Calculated properties

initially bare amorphous InGaZnO4, after adsorbing 12.0 HCl per nm², removal of one surface atom as H2O(g), 1.16 nm² cell | RPBE//r²SCAN+rVV10 (remark: not checked against measurements; a rebuilt layer, which a real surface needn't reach; an upper bound; one patch of a glass that a learned potential made) | removal energy (at the easiest site found, with any ligands taken from the surface) 0.67 eV
diamond cubic Si in Fd-3m, Au on Si's site next to interstitial O, charge 0, spin 1/2, about Cs symmetry, nucleus: Si with 3 Si at 2.33 to 2.36 Å and 1 Au at 2.42 Å, with the most spin, mean of 2 alike | HSE06 | net spin on the atom (in its Voronoi cell) 0.186 electrons | net s spin on the atom (in its PAW sphere) 0.011 electrons | net p spin on the atom (in its PAW sphere) 0.071 electrons | net d spin on the atom (in its PAW sphere) 0.001 electrons
hydroxylated α-cristobalite SiO2(101) with 4.9 single silanols per nm², reaction O-SiMe3* + H → O-SiMe2(CH2)* + H2 (hydrogen abstraction by a radical; following O-H* + SiMe3(NMe2) → O-SiMe3* + HNMe2; the grafted Si is bonded to one O of the surface), 1.63 nm² surface cell | RPBE//r²SCAN+rVV10 (remark: not checked against measurements) | activation barrier (from the adsorbed state) 0.25 eV | transition-state energy (relative to the separated reactants) 0.29 eV | reverse barrier (from the adsorbed products) 0.47 eV | overall barrier (largest rise from any state to a later one, desorption included) 0.29 eV
TiN in Fm-3m, step along [010] on the (100) surface, unreconstructed, one layer high, from the vicinal (201) surface with terraces 4.2 Å wide | LDA on rescaled PBEsol geometries (remark: rough, as it depends on the slab's thickness; such dipoles came out smaller than the few measured ones) | step dipole moment per period (positive if it lowers the work function) -0.019 D
one Ti atom on free-standing monolayer 1H-MoSe2 with a vacancy of one Mo and all its six Se neighbours | RPBE on r²SCAN+rVV10 geometries (remark: not checked against measurements; may not be converged; the empty opening is metastable; leaving the opening costs more) | barrier to pass through the sheet from its deepest site 0.69 eV
β-Si3N4, point defect Ge(N), N site with 3 Si ligands, mean bond length 1.73 Å, net spin moment 0 μB when the charge is +1 and 1 μB when it is 0 | HSE06 (remark: one charge is never the lowest (negative U); other motions may carry the capture; such barriers missed their lab check, and real ones can be far lower) | Marcus capture barrier (hole capture at charge 0) 1.06 eV
clean Ge(001)-(2×1) apart from the reaction site, reaction SnCl3* → SnCl2* + Cl* (decomposition of an adsorbed fragment; the group's Cl moves to a surface Ge atom that is bonded to its site, and its Sn atom bonds to a surface Ge atom that is bonded to its site) at neighbouring atoms of two dimers in one row (Ge-SnCl3 and Ge-Cl), 2.56 nm² surface cell | r²SCAN+rVV10 (remark: this method missed its lab check on barriers; the initial surface has a lower form; the reference surface relaxed to a lower form; the saddle covers only part of the step; the saddle may be that of another motion; the surface rearranged as it relaxed) | activation barrier 0.08 eV
SiC in P63mc, Pb on Si's site at the single Shockley stacking fault (3,1) on (0001), 4H polytype, Zhdanov numbers counted towards the Si face, charge 0 | PBEsol on rescaled r²SCAN geometries (VASP) (remark: not checked against measurements) | segregation energy (on the site nearest the fault plane, negative if bound, from the bulk's hexagonal site) 0.048 eV | segregation energy (on the lowest site near the fault, negative if bound, from the bulk's hexagonal site) -0.001 eV
bare Mo(110), surface Mo atom (bonded to 10 Mo, and to 2 C and Co of the adsorbate; 0.1 Å below the adsorbate-free surface's top heavy atom) beside intact adsorbed CoCp(CO)2, coverage 0.89 per nm² | RPBE ΔSCF on r²SCAN+rVV10 geometries (remark: its lab check passed, but had no case like this) | core-level Mo 3d5/2 binding energy (from the Fermi level, calibrated to one measured line) 227.49 eV | core-level Mo 3d5/2 binding-energy shift (relative to the substrate's own line) -0.40 eV
monoclinic HfO2 in P21/c, Te on O's site, on the O site with 3 Hf neighbours at a mean 2.08 Å, net spin 1 μB at charge +1 and 0 μB at charge 0 | HSE06 + one-dimensional multiphonon theory (remark: it has rearranged away from the named sites; one charge is never the lowest (negative U); other routes probably dominate; depends on where the coupling is taken; such values missed their lab check badly, and real capture can be far faster) | direct multiphonon capture cross-section at 300 K (electron capture at charge +1) 3.1e-22 cm² | direct multiphonon capture cross-section at 150 K (electron capture at charge +1) 7.7e-24 cm² | direct multiphonon capture cross-section at 450 K (electron capture at charge +1) 7.5e-21 cm² | direct multiphonon capture coefficient at 300 K (electron capture at charge +1) 2.9e-15 cm³/s | activation energy of the capture cross-section near 300 K (electron capture at charge +1) 0.19 eV
hydroxylated monoclinic ZrO2(-111) surface (4.5 bridging OH/nm²), I atom (no bond to the surface; accepting 3 H bonds from O) of reacted SiH2I2 (split into SiH2 (on O and Zr), I (on Zr) and I (with no bond to the surface)), surface concentration Γ = 0.75 nm⁻² | r²SCAN on r²SCAN+rVV10 geometries (remark: other products may be lower) | Bader charge of I (ground state) -0.69 e | Bader charge of I (with the core hole, counting its charge) 0.09 e | adsorbate's gain of Bader electrons with the core hole (which overstates the charge transfer) 0.23
dissociation of adsorbed SiCl3I into SiCl2I* and Cl* on Si-terminated t-MoSi2(112) (tetragonal) | optB88-vdW//rev-vdW-DF2 (remark: the same calculation in rev-vdW-DF2 missed its lab check) | activation barrier from the adsorbed reactant 0.60 eV | energy of the transition state relative to the gas-phase reactant -0.03 eV
single nickel atom on the (0001) face of ruthenium | PBEsol (remark: the same calculation in r2SCAN+rVV10 missed its lab check on metal adatoms) | adsorption energy from the free atom (negative if bound) -4.734 eV
gas-phase dissociative ionization e⁻ + Mo(PhEt) → Mo + PhEt⁺ + 2 e⁻, PhEt: ethylbenzene | r²SCAN-D4//ωB97X-D3(BJ) (remark: not checked against measurements) | thermochemical threshold energy at 0 K 9.17 eV
the gas-phase reaction GeF4(NHMe2) → GeF4 + HNMe2 | a collision-limit estimate on ωB97M-V//PBE0-D3(BJ) (remark: not checked against measurements) | log10 of an upper bound on the high-pressure rate constant in s⁻¹ (200 °C) 7.9 | log10 of an upper bound on the high-pressure rate constant in s⁻¹ (300 °C) 9.7 | log10 of an upper bound on the high-pressure rate constant in s⁻¹ (400 °C) 10.9
the gas-phase reaction WCl3 → WCl2 + Cl | ωB97M-V//PBE0-D3(BJ) (remark: a ground state's spin is unsure) | reaction enthalpy at 298 K 429.6 kJ/mol